{"compound": "RbIBrCl", "space_group": "R3m", "method": "HISS", "remark": "doubtful: it includes the strain energy of another functional's geometry", "energy of mixing from RbIBr2 and RbICl2 in the R-3m structure [meV/atom]": 3.647}
{"compound": "ordered RbIBr₀.₅Cl₁.₅", "space_group": "R3m", "method": "HISS", "remark": "doubtful: it includes the strain energy of another functional's geometry", "energy of mixing from RbIBr2 and RbICl2 in the R-3m structure [meV/atom]": 2.944}